Simulation summary

## AsSb3STe2Se3 (space group Cm, No. 8), Si_Sb defect (next to 2 S, 2 Se and 1 Te), 1 in 9
r2SCAN results
remark: doubtful: it includes the strain energy of another functional's geometry
substitution energy: 1.1 eV

## δ-WN (space group P-6m2), C substituting for N, 1 in 18
PBEsol results
substitution energy: -0.3 eV

## ordered Cd0.25Hg0.75Te (space group Pmm2, No. 25), Li_Hg defect (site 1 of 4), 1 in 12
PET-MAD-S 1.6+D3(BJ) (machine-learned potential) results
substitution energy: -1.1 eV

## rhombohedral Ca3SiO5 (space group R3m), S substituting for O (site 1 of 9), 1 in 15
PBE+D3(BJ) results
remark: doubtful: it includes the strain energy of another functional's geometry
substitution energy: 3.2 eV

## perovskite-type LaRh3B, C_B defect, 1 in 8
SevenNet-l3i5 (machine-learned potential) results
substitution energy: 1.4 eV

## ordered Al0.5Ga0.5H3 (space group Imma, No. 74), Sn_Al defect, 1 in 4
MACE-MPA-0+D3(BJ) (machine-learned potential) results
substitution energy: 1.7 eV

## YCoGa5 (space group P4/mmm, No. 123), Fe_Co defect, 1 in 4
PBE results
substitution energy: 0.4 eV

## NaLaTi2O6 (space group I-42m), Ca substituting for Na, 1 in 4
r2SCAN results
substitution energy: -2.3 eV